First-principles data

monoclinic ScAl₇N₈ (No. 8), sodium at an interstitial site, an ordered alloy; r2SCAN; distance from the Na atom to its nearest neighbour, N (charge +1): 2.12 Å; distance from the Na atom to its nearest neighbour, N (charge 0): 2.11 Å